DFT results

| compound | symmetry | method | result |
|---|---|---|---|
| Cu1 Ga4 Mn1 | P42/mmc, #131 | DFT (r2SCAN) | mass per unit volume 7.06 g/cc; decomposition energy ΔEd (compound minus competing phases) 17 meV atom⁻¹; cohesive energy (E_coh) 3.20 eV per atom; density of states at the Fermi level 0.26 per eV per atom |
| NaNi4P3 | P4/mmm | DFT (r2SCAN) | mass per unit volume 5.69 g/cc; decomposition energy ΔEd (compound minus competing phases) 2 meV atom⁻¹; cohesive energy (E_coh) 4.29 eV per atom; density of states at the Fermi level 0.58 per eV per atom |
| Ag2 K1 Nb1 S4 | I-42m, #121 | r²SCAN+rVV10 | mass per unit volume 4.09 g/cc; decomposition energy ΔEd (compound minus competing phases) 34 meV atom⁻¹; cohesive energy (E_coh) 4.11 eV per atom |
| Mn1 O2 Zn1 | P41212, #92 | r²SCAN+U | mass per unit volume 4.82 g/cc; decomposition energy ΔEd (compound minus competing phases) 41 meV atom⁻¹ |
| KNaPtTe2 | C2/m | r²SCAN+rVV10 | mass per unit volume 5.77 g/cc; cohesive energy (E_coh) 3.48 eV per atom |
| Ag1 Co1 F5 | C2/c, #15 | DFT (r2SCAN) | mass per unit volume 4.54 g/cc; decomposition energy ΔEd (compound minus competing phases) 0 meV atom⁻¹; cohesive energy (E_coh) 3.52 eV per atom |
| Ag1 Cs1 Te2 | I4/mmm, #139 | DFT (r2SCAN) | mass per unit volume 5.67 g/cc; decomposition energy ΔEd (compound minus competing phases) 33 meV atom⁻¹; cohesive energy (E_coh) 2.63 eV per atom; density of states at the Fermi level 0.46 per eV per atom |
| As1 F6 Na3 | C2/m, #12 | DFT (r2SCAN) | mass per unit volume 3.00 g/cc; decomposition energy ΔEd (compound minus competing phases) 31 meV atom⁻¹; cohesive energy (E_coh) 3.80 eV per atom |